r²SCAN run on Mg6Se5S (C2/m), (10-1) surface, ending in Mg6Se5S over Mg6Se5S finished: perpendicular relaxation of the outermost magnesium atoms away from the slab's central plane = -0.14 Å, perpendicular relaxation of the outermost sulfur atoms away from the slab's central plane = -0.03 Å, perpendicular relaxation of the outermost selenium atoms away from the slab's central plane = 0.11 Å
r²SCAN run on Sr8Rh5 (Pm-3m), (100) surface, ending in half a plane of Rh over 4 Sr finished: perpendicular relaxation of the outermost rhodium atoms away from the slab's central plane = -0.71 Å
r²SCAN run on gamma-TaON, (100)-oriented surface, N termination above Ta finished: perpendicular relaxation of the outermost nitrogen atoms away from the slab's central plane = -0.07 Å
r2SCAN+rVV10 run on NdTlTe₂ (R-3m, #166), (10-110)-oriented surface, Te termination above TlNd finished: perpendicular relaxation of the outermost tellurium atoms away from the slab's central plane = -0.05 Å